Calculated properties

* ZnBi2O6 (P-31m), neutral interstitial Bi, 27-atom supercell, elemental reference states: MACE-MPA-0 (machine-learned potential) (remark: doubtful: the cells may differ in a second way, such as a distortion that only some of them made, so their differences needn't come from the stated change) E_f -4.45 eV
* Pt2NiAgCu8 (P2/m), neutral C interstitial, 24-atom supercell, elemental reference states: mBEEF (remark: doubtful: it includes the strain energy of another functional's geometry) E_f 1.50 eV
* CaLaPt4 (F-43m), neutral vacant Ca site, 24-atom supercell, elemental reference states: PBEsol E_f 1.99 eV
* ordered Ba0.75Sr0.25Mg2 (P3m1), neutral Sr-on-Ba antisite defect (next to 3 Ba, 12 Mg and 1 Sr), 36-atom supercell, elemental reference states: SCAN (remark: doubtful: it includes the strain energy of another functional's geometry) E_f 0.01 eV
* RbK2Ag3Sb2 (R-3m), neutral K vacancy, 32-atom cell, from the pure elements: HSE06 (remark: doubtful: it includes the strain energy of another functional's geometry) E_f 2.29 eV
* Ca2Rh4Sn3Sb (P-4m2), neutral vacant Sn site (4-fold site), 30-atom supercell, elemental reference states: AM05 (remark: doubtful: it includes the strain energy of another functional's geometry) E_f 2.04 eV
* ordered MoSe1.6Te0.4, neutral vacant Te site (site 2 of 2) in a sheet, 30-atom supercell, elemental reference states: r2SCAN E_f 2.31 eV
* La8Ir3RhAu3 (R-3m), neutral vacant La site (6-fold site), 30-atom supercell, elemental reference states: r2SCAN E_f 3.30 eV